Q: What does DFT-HSE06 give for the (101) surface of NbV₄Mn₅ intermetallic (space group P4/mmm, #123) (5.6 Å slab) (remark: doubtful: it includes the strain energy of another functional's geometry)?
A: The specific surface energy is 3.77 J/m^2.

Q: What does DFT-HSE06 give for the (11-20) surface of Cd3Hg2STe4 (space group R3m) (4.5 Å film)?
A: The specific surface energy is 0.13 J/m^2.

Task: estimate the DFT-r2SCAN result for the (001) surface of HgRbSbSe₃ (space group P2₁/c, #14) (4.2 Å slab).
Answer: specific surface energy 0.20 J/m^2

Q: What does DFT-r2SCAN give for the (11-20) surface of RhCo5Ni (space group R3m) (5.0 Å film)?
A: The specific surface energy is 2.42 J/m^2.

Task: estimate the DFT-PBEsol result for the (100) surface of yttrium hafnium zirconium nitride (YHf₂Zr₃N₆) (space group C2/m, #12) (13.7 Å slab).
Answer: specific surface energy 1.69 J/m^2

Q: What does BEEF-vdW give for the (11-20) surface of titanium silver sulfide (Ti₃AgS₆) (space group R-3, #148) (8.8 Å slab) (remark: doubtful: it includes the strain energy of another functional's geometry)?
A: The specific surface energy is 0.47 J/m^2.

Task: estimate the r2SCAN+rVV10 result for the (110) surface of BeSr₃N₂O (space group P4/mmm, #123) (5.3 Å slab).
Answer: specific surface energy 0.71 J/m^2

Q: What does PET-OMAD-S (machine-learned potential) give for the (110) surface of yttrium scandium indium nitride (YSc₂In₂N₅) (space group I4/mmm, #139) (4.6 Å slab)?
A: The specific surface energy is 0.97 J/m^2.

Q: What does DFT-PBEsol give for the (10-10) surface of Nb6C5N (space group P-31m) (9.2 Å film)?
A: The specific surface energy is 3.70 J/m^2.

Task: estimate the DFT-PBEsol result for the (11-20) surface of RuIrNi₂Al₄ intermetallic (space group R-3m, #166) (4.1 Å slab).
Answer: specific surface energy 2.07 J/m^2

Q: What does PET-OMat-S (machine-learned potential) give for the (100) surface of CoAgAl₂ intermetallic (space group I-4m2, #119) (9.1 Å slab)?
A: The specific surface energy is 1.44 J/m^2.

Task: estimate the MACE-MPA-0 (machine-learned potential) result for the (110) surface of TmAuSn intermetallic (space group F-43m, #216) (4.7 Å slab).
Answer: specific surface energy 1.01 J/m^2